{"formula": "cubic Ta", "sg": "Im3̄m", "case": "argon in an interstitial position (Arᵢ), Ar(g) → Ar at the minimum-energy site, 6 Ta in its coordination shell", "xc": "r²SCAN", "remark": "not checked against measurements", "energy of solution ΔE_sol (ZPE not included) [eV]": 8.62, "E_sol (with ZPE) [eV]": 8.68}
{"formula": "low-cristobalite SiO₂(101) carrying 4.9 single (Q³) SiOH groups per 100 Å²", "case": "reaction O-H* + InMe2(dmp) → O-InMe(dmp)* + CH4 (first ligand exchange; dmp = 3-dimethylaminopropyl), 1.63 nm² supercell", "xc": "HSE06-D3(BJ)//r2SCAN+rVV10 with a ωB97M-V cluster correction", "remark": "r2SCAN+rVV10 missed its lab check on barriers; includes a rearrangement after desorption", "overall barrier for reaction and desorption, taken as the largest uphill energy difference from any earlier to any later state [eV]": 0.85}
{"formula": "cubic Ir", "sg": "Fm3̄m", "case": "W impurity on the (111) surface, stepped (332) slab, no reconstruction, step type: B (close-packed, triangular microfacet), terrace width: 12.5 Å, coverage: 1 W per 8.1 Å of step, adatom site: terrace hcp", "xc": "PBEsol", "remark": "converged only to about 0.04 eV", "work-function shift Δφ with respect to the clean surface [eV]": -0.87}
{"formula": "one H sitting in an O vacancy of amorphous Sn-Zn oxide having Sn:Zn = 1:2", "case": "H attached to both Zn (1.73 Å) and Sn (1.99 Å), 2.50 Å from the closest O, charge state q = +1", "xc": "r²SCAN", "remark": "a learned potential made the glass; this method's wavenumbers just missed their lab check", "frequency of the highest harmonic H mode [cm^-1]": 1310, "Bader charge on H [e]": -0.46}
{"formula": "B interstitial located at the Sigma 5 (210)[001] symmetric tilt boundary in fluorite NiSi₂", "case": "areal solute density 1/1.30 nm⁻²", "xc": "RPBE", "remark": "not checked against measurements; may depend strongly on the coverage; the cut leaves faces that lie above the crystal's plain ones", "Rice-Wang embrittlement energy per solute atom, signed negative for embrittlers and positive for cohesion enhancers, solute at its lowest-energy site on either fracture surface [eV]": -0.17}
{"formula": "RhAl", "sg": "Pm-3m", "case": "Mo migration by the vacancy mechanism, on Al's site, paired with a vacancy of Al", "xc": "RPBE on r2SCAN geometries", "remark": "not checked against measurements", "solute–vacancy binding energy (positive = attractive) [eV]": 0.04}
{"formula": "amorphous In₂O₃", "case": "In atom (with a share of the trapped electrons; neighbours O at 2.13, 2.23, 2.27 and 2.31 Å; nearest metal In at 2.85 Å; 1.89 Å from the defect) at an O vacancy holding one H (charge -1; as H on metal; the missing O was bonded to 3 In; nearest metals In at 1.7 Å, In at 1.9 Å, In at 2.2 Å, In at 3.3 Å and In at 3.7 Å)", "xc": "r2SCAN ΔSCF", "remark": "not checked against measurements; a learned potential made the glass; the structure isn't a minimum in HSE06; it may ionize in a larger cell; metals trap two of the electrons, and in HSE06 such forms are almost never as stable as charge +1; without the cell's charged background, about 0.2 eV higher per unit of positive charge", "In 3d core-level binding energy shift relative to the In average in the defect-free film [eV]": -0.15}
{"formula": "cubic TiC", "sg": "Fm3̄m", "case": "vacancy-assisted cadmium migration, substitutional on the C site, paired with V_C", "xc": "RPBE on r2SCAN geometries", "remark": "the same calculation in r2SCAN missed its lab check", "extrinsic diffusion activation energy (fixed vacancy concentration) [eV]": 2.79}
{"formula": "Ge(001)-(2×1) with all other surface sites capped by H", "case": "reaction I* + H* → HI(g) (recombinative desorption) at neighbouring atoms of two dimers in one row (Ge-I and Sn-H), 2.56 nm² surface cell", "xc": "r2SCAN+rVV10", "ZPE correction to the reaction energy, with separated products as the final state [eV]": -0.06}
{"formula": "one N₂ molecule on free-standing monolayer 1H-WS₂ with two S vacancies, one in each face at the closest possible separation", "xc": "HSE06-D3(BJ) on r2SCAN+rVV10 geometries", "remark": "r2SCAN+rVV10 missed its lab check on the few such cases measured; the top is a crossing of two spin states, not a saddle; the spin crossing may be too high; the gas bonds to the opening on its way, and may stay there; the molecule splits and forms again on the way; the molecule can also react with the sheet; partly strain, at r2SCAN+rVV10's lattice constant", "saddle-point energy for passage through the sheet, referenced to the gas phase [eV]": 1.16, "activation barrier Ea for the physisorbed species to penetrate the sheet [eV]": 1.37}
{"formula": "Cu", "sg": "Fm-3m", "case": "randomly placed F atoms on Cu sites, 5.8 per 100 lattice sites", "xc": "PBEsol", "remark": "many defects may have changed form on relaxing", "smallest nearest-neighbour separation between fluorine atoms [Å]": 2.47, "smallest separation between any fluorine atom and its nearest copper neighbour [Å]": 2.04, "smallest nearest-neighbour separation between copper atoms [Å]": 2.36}
{"formula": "germanium (100) surface in the 2×1 reconstruction with one hydrogen atom at each end of every dimer", "case": "etch step (*Ge)2(*GeH)GeCl + HCl(g) → (*Ge)2GeCl2 + *GeH2 (HCl breaking the Ge-Ge dimer bond), 1.28 nm² surface cell", "xc": "transition-state theory on rev-vdW-DF2//r2SCAN+rVV10", "remark": "r2SCAN+rVV10 missed its lab check on barriers", "decadic logarithm of the barrier-crossing frequency per vacant site in s⁻¹ from the gas at 1 Torr and 25 °C": -14.7, "decadic logarithm of the barrier-crossing frequency per vacant site in s⁻¹ from the gas at 1 Torr and 250 °C": -7.1, "decadic logarithm of the barrier-crossing frequency per vacant site in s⁻¹ from the gas at 1 Torr and 600 °C": -2.9, "log10 k (k in s⁻¹, reaction from the adsorbed state, 25 °C)": -9.6, "log10 k (k in s⁻¹, reaction from the adsorbed state, 250 °C)": -0.2, "log10 k (k in s⁻¹, reaction from the adsorbed state, 600 °C)": 4.8}
{"formula": "transition state for gas-phase ligand exchange between RuOF₄ and SiH₂Cl₂ to give RuOClF₃ and SiH₂ClF", "case": "singlet channel, step 2 out of 2", "xc": "ωB97X-D3(BJ)", "imaginary frequency magnitude [cm^-1]": 35, "Hirshfeld fragment charge (first reactant) [e]": -0.04}
{"formula": "amorphous In-Zn oxide (In:Zn = 1:2)", "case": "O atom (bonded to 2 In and 2 Zn; 3.56 Å from the defect) at an O vacancy holding one H (charge -1; as H on metal; the missing O was bonded to 4 Zn; nearest metals Zn at 1.7 Å, Zn at 1.8 Å, Zn at 2.3 Å, Zn at 3.2 Å and Zn at 3.4 Å)", "xc": "r²SCAN", "remark": "such values missed their lab check; a learned potential made the glass; it may ionize in a larger cell; metals trap two of the electrons, and in HSE06 such forms are almost never as stable as charge +1; includes a lasting rearrangement of the glass", "C_Q(¹⁷O) [MHz]": 2.03, "asymmetry parameter of the nuclear quadrupole interaction": 0.37}
{"formula": "a single W adatom on Mo(110) with Mn in a quarter of its top layer", "xc": "RPBE", "remark": "the same calculation in r2SCAN+rVV10 missed its lab check on metal adatoms; the added element's arrangement is assumed", "energy change on adsorbing an isolated atom on the surface (negative if bound) [eV]": -6.098}
{"formula": "c-BN", "case": "beryllium–beryllium complex (BeB–BeB), charge -1, spin 1/2, about C2v symmetry, nucleus: Be with 4 N at 1.63 to 1.69 Å, part of the defect, 1.69 Å from the atom with the most spin, mean of 2 alike", "xc": "HSE06", "p-orbital spin population in the atom's PAW sphere [electrons]": 0.021}